Simulation summary

* reduced-density amorphous InGaZnO4 (ρ = 4.75 g cm⁻³), O atom (bonded to 1 Ga and 2 Zn; 2.66 Å from the defect) at an O vacancy holding two H (charge 0; as two H on metals; the missing O was bonded to 1 In and 3 Zn; nearest metals Zn at 1.9 Å, In at 2.0 Å, Zn at 2.1 Å, Zn at 2.9 Å and Zn at 3.1 Å): r2SCAN (remark: such values missed their lab check; a learned potential made the glass) ¹⁷O QCC (C_Q) 5.18 MHz, quadrupolar asymmetry parameter η_Q 0.36